Calculated properties

At the DFT-HSE06 level, Ag3Na3Sb2 (R-3m) shows a theoretical minimum direct energy gap of 0.96 eV, a theoretical energy gap including spin-orbit interaction of 0.47 eV and a theoretical SOC-corrected minimum direct gap of 0.79 eV. At the DFT-r2SCAN level, Ca2Pt2As (Immm) shows an imaginary dielectric function ε_2 (interband only) at 0.5 eV of 10, an imaginary dielectric function ε_2 (interband only) at 0.75 eV of 7.6, an imaginary dielectric function ε_2 (interband only) at 1 eV of 7.0, an imaginary dielectric function ε_2 (interband only) at 1.25 eV of 10, an imaginary dielectric function ε_2 (interband only) at 1.5 eV of 17 and an imaginary dielectric function ε_2 (interband only) at 2 eV of 14. At the r2SCAN+rVV10 shifted to the HSE06 gap level, SnScAgTe3 (P21/m) shows a refractive index n (λ → ∞) of 3.88, an optical dielectric constant of 15.1, a refractive index n (λ = 589 nm) of 5.46, a static electronic birefringence of 0.385, an optical birefringence at 589 nm of 0.955 and a direct absorption onset at α = 1 μm⁻¹ of 1.55 eV. At the DFT-r2SCAN level, Y3CaSi8 (P-4m2) shows a first-neighbor distance r(Si–Si) of 2.28 angstrom, an Y–Si nearest-neighbor distance of 3.02 angstrom and a Ca–Si nearest-neighbor distance of 3.04 angstrom.